Calculated properties

θ-tantalum(III) nitride, H dopant on a N site | r²SCAN (remark: a doubtful electronic state; not checked against measurements) | relaxation volume ΔV_rel 1.4 Å³ | rate of change of formation energy with (001) in-plane biaxial tensile strain -72 meV/% | lowest slope of formation energy vs. tensile strain among defect orientations, uniaxial stress along [100] -63 meV/% | maximum ∂E_form/∂ε over orientations, uniaxial tension along [100] with lateral relaxation 48 meV/%
monoclinic zirconium oxide, Si dopant on a Zr site next to an interstitial H atom, minimum-energy configuration at every charge state | DD-r²SCAN (remark: not checked against measurements) | relaxation volume for q = +1, EF at the VBM 4.9 Å³ | relaxation volume (charge state +1, electron reservoir at the CBM) 5.2 Å³ | ∂E^f/∂ε_biax, (001) plane, tensile ε > 0, q = +1, EF = VBM 113 meV/% | first derivative of the defect formation energy with respect to tensile strain, [100] uniaxial stress, q = +1, Fermi level pinned at the top of the valence band 64 meV/%
θ-Al2O3 in C2/m, Si on Al's site, in its lowest form at each charge | HSE06 (remark: not checked against measurements) | relaxation volume for q = +1, EF at the VBM -1.7 Å³ | relaxation volume (charge state +1, electron reservoir at the CBM) 5.5 Å³ | ∂E^f/∂ε_biax, (001) plane, tensile ε > 0, q = +1, EF = VBM 18 meV/% | first derivative of the defect formation energy with respect to tensile strain, [100] uniaxial stress, q = +1, Fermi level pinned at the top of the valence band -8 meV/%
wurtzite gallium mononitride, F dopant on a N site next to an O dopant on a N site, minimum-energy configuration at every charge state | HSE06 (remark: the pair may not be bound; not checked against measurements) | relaxation volume for q = +3, EF at the VBM 9.1 Å³ | relaxation volume (charge state +3, electron reservoir at the CBM) 27.4 Å³ | ∂E^f/∂ε_biax, (001) plane, tensile ε > 0, q = +3, EF = VBM -255 meV/% | dE_f/dε for uniaxial stress ∥ [100] (ε > 0 in tension, q = +3, EF = E_VBM, min. over orientations) -90 meV/% | formation energy change per unit tensile strain under [100] uniaxial stress, highest value over orientations, q = +3, EF at the valence band maximum -84 meV/%